First-principles data

Ge1 Mg1 O2 (P4mm); LDA; computed smallest direct gap 2.094 eV
K1 La1 O6 Zr2 (Amm2); MACE-MPA-0 (machine-learned potential); volume 14.7 Å³ per atom
Mg6 O7 Zn1 (R-3m); PBE; electron effective mass 0.42 electron masses
O4 Rb2 W1 (C2/m), (001) in-plane biaxial strain of +0.75%; PBE; computed band gap 4.71 eV